Calculated properties

Task: estimate the rMS-RPBEl result for CaCdCu₄O₆ (space group Pmm2) (remark: doubtful: it includes the strain energy of another functional's geometry).
Answer: formation energy per atom -0.86 eV/atom

Q: What does LDA give for Y₄PtAl₃ (space group Pmm2) (remark: doubtful: it includes the strain energy of another functional's geometry)?
A: The formation energy per atom is -0.62 eV/atom.

Task: estimate the HSE06 result for NbSnO4 (space group Cmmm) (remark: doubtful: it includes the strain energy of another functional's geometry).
Answer: formation energy per atom -2.16 eV/atom

Q: What does PBEsol give for LiVPb₂O₆ (space group R3)?
A: The formation energy per atom is -1.67 eV/atom.

Task: estimate the HSE06 result for Ga₄SbAs₃ (space group Cmc2₁).
Answer: formation energy per atom -0.39 eV/atom

Q: What does rVV10 give for Bi2Sb2Se3Te3 (space group P2/m)?
A: The formation energy per atom is -0.22 eV/atom.

Q: What does LDA give for Ti₅Mg₃ (space group Cmmm)?
A: The formation energy per atom is 0.19 eV/atom.

Q: What does PBEsol give for Co₂Ag₃Al₃ (space group P4/mmm)?
A: The formation energy per atom is -0.09 eV/atom.